Simulation summary

MnS2 [Pa-3, cubic]
functional: LDA
net moment: 0.33 μB/atom

CoSr3O6 [C2/m, monoclinic]
functional: PBEsol
net moment: 0.30 μB/atom